{"compound": "pristine copper (111) substrate", "system": "N atom (bonded to C and Mo) of intact adsorbed Mo(NtBu)2(NMe2)2, adsorbate coverage of 0.67 per nm²", "method": "PBEsol ΔSCF on r2SCAN+rVV10 geometries", "remark": "its lab check passed, but had no case like this; a charge-transfer final state, so the main line may lie higher", "core-level N 1s binding energy (from the Fermi level, calibrated to one measured line) [eV]": 397.46}
{"compound": "β-Si3N4(0001) (6.0 OH/nm², 6.0 NH/nm²)", "system": "N atom (in C8H25N4Zr; bonded to 2 C and Zr; accepting an H bond from O; one of 3 alike) of reacted Zr(NMe2)4 (turned into C8H25N4Zr (with H from the slab, on O)), adsorbate coverage of 0.67 per nm²", "method": "r2SCAN ΔSCF on r2SCAN+rVV10 geometries", "remark": "its lab check passed, but had no case like this; the surface is metastable, as it has a lower form; other products may be lower", "core-level N 1s binding energy (from the vacuum level of the adsorbate-free surface, calibrated to one measured line) [eV]": 403.36, "core-level N 1s binding-energy shift (relative to the substrate's own line) [eV]": 0.53, "initial-state part of the N 1s shift (relative to the substrate's own line) [eV]": 0.23, "final-state (screening) part of the N 1s shift (relative to the substrate's own line) [eV]": 0.30}
{"compound": "unpassivated germanium (100) in the p(2×2) tilted-dimer structure", "system": "N atom (in C6H18N3Sn; bonded to 2 C and Sn) of the adsorbed product of the step Sn(NMe2)4 → Sn(NMe2)3* + NMe2*, adsorbate coverage of 0.78 per nm²", "method": "HSE06 ΔSCF on r2SCAN+rVV10 geometries", "remark": "its lab check passed, but had no case like this; the product may have lower forms", "core-level N 1s binding energy (from the vacuum level of the adsorbate-free surface, calibrated to one measured line) [eV]": 403.41}
{"compound": "α-cristobalite SiO2(101) surface with 4.9 single silanol groups per nm²", "system": "N atom (in F4H3N2W; bonded to H, N and W; donating an H bond to O) of the adsorbed product of the step O-WF5* + N2H4 → O-WF4(NHNH2)* + HF (earlier: WF6 binds at O-H and loses F as HF), adsorbate coverage of 0.61 per nm²", "method": "PBEsol ΔSCF on r2SCAN+rVV10 geometries", "remark": "its lab check passed, but had no case like this; the product may have lower forms", "core-level N 1s binding energy (from the vacuum level of the adsorbate-free surface, calibrated to one measured line) [eV]": 405.57}
{"compound": "hydroxyl-terminated α-Al2O3(0001) at a bridging OH coverage of 15.3 nm⁻²", "system": "N atom (in C7H11NZr; bonded to 2 C and Zr; accepting an H bond from O) of the adsorbed product of the step O-H* + O-Zr(C5H5)(NMe2)2* → (O)2Zr(C5H5)(NMe2)* + HNMe2 (earlier: ZrCp(NMe2)3 binds at O-H and loses NMe2 as HNMe2), adsorbate coverage of 0.73 per nm²", "method": "PBEsol ΔSCF on r2SCAN+rVV10 geometries", "remark": "its lab check passed, but had no case like this; the product may have lower forms", "core-level N 1s binding energy (from the vacuum level of the adsorbate-free surface, calibrated to one measured line) [eV]": 401.70}
{"compound": "W(110) surface with a 1/2 ML (2×1) oxygen overlayer in threefold sites", "system": "N atom (in C2H6N; bonded to 2 C, and to 2 W of the surface) of the adsorbed product of the step Hf(NMe2)4 → Hf(NMe2)3* + NMe2*, adsorbate coverage of 0.88 per nm²", "method": "RPBE ΔSCF on r2SCAN+rVV10 geometries", "remark": "its lab check passed, but had no case like this; the product may have lower forms", "core-level N 1s binding energy (from the Fermi level, calibrated to one measured line) [eV]": 398.56}
{"compound": "hydroxylated anatase TiO2(001), with 4.7 terminal OH per nm²", "system": "N atom (bonded to 2 H and C, and to Ti of the surface) of intact adsorbed aniline, coverage 0.78 per nm²", "method": "r2SCAN ΔSCF on r2SCAN+rVV10 geometries", "remark": "the real surface's full reconstruction is left out", "core-level N 1s binding energy (from the vacuum level of the adsorbate-free surface, calibrated to one measured line) [eV]": 405.66}
{"compound": "clean AlN(10-10) slab", "system": "surface N atom (bonded to 3 Al, and to C of the adsorbate; 0.1 Å above the adsorbate-free surface's top heavy atom; one of 2 alike) beside reacted dicobalt hexacarbonyl tert-butylacetylene (rearranged), adsorbate coverage of 0.59 per nm²", "method": "PBEsol ΔSCF on r2SCAN+rVV10 geometries", "remark": "its lab check passed, but had no case like this; other products may be lower", "core-level N 1s binding energy (from the vacuum level of the adsorbate-free surface, calibrated to one measured line) [eV]": 403.18, "core-level N 1s binding-energy shift (relative to the substrate's own line) [eV]": 1.82}
{"compound": "adsorbate-free cubic-phase TaN(100) with structural distortion", "system": "surface N atom (bonded to 4 Ta, and to C of the adsorbate; 0.3 Å above the adsorbate-free surface's top heavy atom) beside intact adsorbed EtCOOH, adsorbate coverage of 0.65 per nm²", "method": "r2SCAN ΔSCF on r2SCAN+rVV10 geometries", "remark": "its lab check passed, but had no case like this; the thin slab distorts; the surface is metastable, as it has a lower form; the slab is probably too thin, so it may be 0.4 eV off; at best metastable, as a reacted form is lower", "core-level N 1s binding energy (from the Fermi level, calibrated to one measured line) [eV]": 398.52, "core-level N 1s binding-energy shift (relative to the substrate's own line) [eV]": 0.09, "initial-state part of the N 1s shift (relative to the substrate's own line) [eV]": -0.31, "final-state (screening) part of the N 1s shift (relative to the substrate's own line) [eV]": 0.40}
{"compound": "hydroxylated monoclinic HfO2(001), with 7.6 bridging OH per nm²", "system": "N atom (bonded to 2 H and N, and to Hf of the surface) of intact adsorbed N2H4, coverage 0.95 per nm²", "method": "r2SCAN ΔSCF on r2SCAN+rVV10 geometries", "remark": "its lab check passed, but had no case like this", "core-level N 1s binding energy (from the vacuum level of the adsorbate-free surface, calibrated to one measured line) [eV]": 406.28}
{"compound": "bare Si(100), with buckled dimers (p(2×2))", "system": "N atom (in C2H6N; bonded to 2 C, and to Si of the surface) of the adsorbed product of the step Ti(NMe2)4 → Ti(NMe2)3* + NMe2*, coverage 0.85 per nm²", "method": "HSE06 ΔSCF on r2SCAN+rVV10 geometries", "remark": "its lab check passed, but had no case like this; the product may have lower forms", "core-level N 1s binding energy (from the vacuum level of the adsorbate-free surface, calibrated to one measured line) [eV]": 403.31}
{"compound": "TiN(111) with a full NH adlayer extending the nitrogen sublattice", "system": "N atom (in C8H24N4Ta; bonded to 2 C and Ta; accepting an H bond from N; one of 4 alike) of the adsorbed product of the step N-H* + Ta(NMe2)5 → N-Ta(NMe2)4* + HNMe2, adsorbate coverage of 1.08 per nm²", "method": "r2SCAN ΔSCF on r2SCAN+rVV10 geometries", "remark": "its lab check passed, but had no case like this; an idealized termination; the product may have lower forms; the hole is probably overscreened in this small cell", "core-level N 1s binding energy (from the Fermi level, calibrated to one measured line) [eV]": 398.34, "core-level N 1s binding-energy shift (relative to the substrate's own line) [eV]": 1.13, "final-state (screening) part of the N 1s shift (relative to the substrate's own line) [eV]": 1.45}
{"compound": "pristine platinum (111) substrate", "system": "N atom (in NH2; bonded to 2 H, and to 2 Pt of the surface) of the adsorbed product of the step NH3 → NH2* + H* (NH3 dissociates at a bond to H), adsorbate coverage of 0.94 per nm²", "method": "RPBE ΔSCF on r2SCAN+rVV10 geometries", "remark": "the program warned about the relaxation's electronic state; the product may have lower forms", "core-level N 1s binding energy (from the Fermi level, calibrated to one measured line) [eV]": 398.40}
{"compound": "Si0.5Ge0.5(100) passivated with OH on the Si end and H on the Ge end of every dimer, switching sides from one dimer to the next in the row", "system": "N atom (in F2N; bonded to 2 F, and to Ge of the surface) of reacted NF3 (split into F2N (on Ge) and F (on Si)), adsorbate coverage of 0.82 per nm²", "method": "r2SCAN ΔSCF on r2SCAN+rVV10 geometries", "remark": "one random arrangement of the alloy; other products may be lower; less sure, as electrons probably drifted into a level that the hole pulls down", "core-level N 1s binding energy (from the vacuum level of the adsorbate-free surface, calibrated to one measured line) [eV]": 406.22}
{"compound": "bare NiSi(010), in the setting Pnma, whose b is the shortest axis", "system": "N atom (bonded to 2 C and Ta) of intact adsorbed Ta(NtBu)(NEt2)3, coverage 0.44 per nm²", "method": "r2SCAN ΔSCF on r2SCAN+rVV10 geometries", "remark": "its lab check passed, but had no case like this; the thin slab distorts; the surface is metastable, as it has a lower form", "core-level N 1s binding energy (from the Fermi level, calibrated to one measured line) [eV]": 398.59}